formula, symmetry, system, theory, remark, isotropic ⁷⁵As hyperfine coupling a [MHz], axial ⁷⁵As hyperfine coupling b (A∥ = a + 2b) [MHz]
zincblende AsGa, F-43m, "O_As-Si_Ga complex, charge +1, spin 1/2, about C1 symmetry, nucleus: As with 4 Ga at 2.44 to 2.46 Å, 2.46 Å from the atom with the most spin", HSE06, this charge is never the stable one; the isotropic part lacks core polarization; in a test radical the isotropic part was over 25% off the all-electron value, 83.3, 16.2